formula	symmetry	system	functional	remark	result
W2S3Se	-	ultrathin sheet	HSE06	-	computed bandgap energy 2.37 eV
B3PAsSb	Imm2	-	PBEsol	-	electron band mass 0.32 m₀
WNb2	Fmmm	on the lattice of WMo2	PBEsol	-	density of states within about 0.2 eV of the Fermi energy 0.752 states/eV per atom; mean magnitude of the group velocity on the Fermi surface 6.687 10⁵ m/s
zinc-blende SiGe	-	-	PBEsol	-	Hill shear modulus 56.32 GPa; Young's modulus E in the Hill approximation 137.4 GPa; relative total energy (Cm phase taken as zero) 8.69 meV atom⁻¹
Al3As2Sb	P3m1	ε_biax = -3% in the (11-20) plane	PBE+D3	-	strain energy per atom 19.06 meV atom⁻¹; average in-plane stress (tensile positive) -4.072 GPa
TiWCoAl	Pmmm	-	PBEsol	-	computed bandgap energy 0.00 eV
LaInN2	P4/mmm	under 12 GPa pressure	r²SCAN	doubtful	mean magnitude of the group velocity on the Fermi surface 3.145 10⁵ m/s
wurtzite MgTe	-	-	MS2	-	elastic stiffness coefficient c33 62.54 GPa; elastic stiffness coefficient c44 11.53 GPa
AuBiCr2O6	Pmm2	-	PBEsol	-	E_f -1.28 eV/atom
NbWMo2S8	Pmm2	uniaxial strain ∥ [100]: -3%	GFN1-xTB (tight binding)	-	volume per atom 16.8 A^3/atom
cubic perovskite KNbO3	-	uniaxial strain ∥ [111]: +1.2%	LDA	-	strain energy per atom 1.448 meV atom⁻¹; uniaxial stress σ (positive in tension) 3.092 GPa
Ge2CO2	I-4m2	ε_biax = -0.8% in the (001) plane	PBE+D3(BJ)	-	lattice parameter a 3.106 Å; c 12.55 Å; density ρ 5.190 g/cm³; mean nearest-neighbour (NN) spacing 1.841 Å; minimum first-shell coordination distance d_min of O 1.818 Å; longest center-to-vertex distance in the O coordination polyhedron 1.818 Å